Computed values

Within r²SCAN+U, tetragonal NiAsO4 (I41md) (calculated at 600 K) is found to have a 50% thermal conductivity accumulation frequency at 100 nm grain size of 141 1/cm and a 90% thermal conductivity accumulation frequency at 100 nm grain size of 383 1/cm.

Within r²SCAN+U, CuNi2(PO4)2 (P21/c) (at 600 K) is found to have a 50% thermal conductivity accumulation frequency at 100 nm grain size of 80 1/cm and a 90% thermal conductivity accumulation frequency at 100 nm grain size of 196 1/cm.

Within DFT-r2SCAN, LaInGeS4 (P21) (remark: signs depend on the cell's orientation) is found to have a frequency-doubling coefficient d23 of 10.3 pm/V, a frequency-doubling coefficient d22 of -6.97 pm/V, a frequency-doubling coefficient d14 of -6.35 pm/V and a frequency-doubling coefficient d16 of 6.32 pm/V.

tetragonal TbPO4 was studied in DFT-r2SCAN (remark: 4f levels left out), where its E above hull equals 0.0 meV/atom and its D_calc equals 5.82 g/cm³.

Within HSE06 with spin–orbit coupling, electrons in KMgPO4·H2O (Pmn21) is found to have a maximum power factor divided by relaxation time at 300 K of 2.9 ×10¹⁰ W/(m K² s), a maximum power factor divided by relaxation time at 600 K of 8.0 ×10¹⁰ W/(m K² s) and a maximum power factor divided by relaxation time at 900 K of 15 ×10¹⁰ W/(m K² s).

Within r²SCAN+rVV10, 1T-HfSe2 (calculated at 300 K) is found to have a median speed of heat-carrying phonons along the highest-κ direction of 2.0 km s⁻¹ and a median τ of heat-carrying phonons along the κ_max direction of 21 ps.

Within r²SCAN with spin–orbit coupling, n-type conduction in orthorhombic calcium magnesium arsenide (Ca2MgAs2) (Cmc21) is found to have a thermoelectric power at 300 K and a carrier density of 1e+18 cm⁻³ of -412 uV/K, a thermoelectric power at 300 K and a carrier density of 1e+19 cm⁻³ of -221 uV/K, a thermoelectric power at 300 K and a carrier density of 1e+20 cm⁻³ of -73 uV/K and a thermoelectric power at 300 K and a carrier density of 1e+21 cm⁻³ of -33 uV/K.

Within r²SCAN with spin–orbit coupling, valence-band holes in rhombohedral indium gallium arsenide (InGa5As4) (R3m) (remark: The undoped crystal's own electrons and holes change the coefficient by 10 μV/K or more up to 10²⁰ per cm³ at 300 K, up to 10²⁰ at 600 K and up to 10²⁰ at 900 K, and the second set's often at heavier doping and lower temperature too. Those values, of which some even have their sign reversed, hang on the overlap, and on giving electrons and holes the same relaxation time. r2SCAN can close a real gap. HSE06 gives these bands no gap) is found to have a thermoelectric power at 900 K and a carrier density of 1e+18 cm⁻³ of -9 uV/K, a thermoelectric power at 900 K and a carrier density of 1e+19 cm⁻³ of -9 uV/K, a thermoelectric power at 900 K and a carrier density of 1e+20 cm⁻³ of -8 uV/K and a thermoelectric power at 900 K and a carrier density of 1e+21 cm⁻³ of -4 uV/K.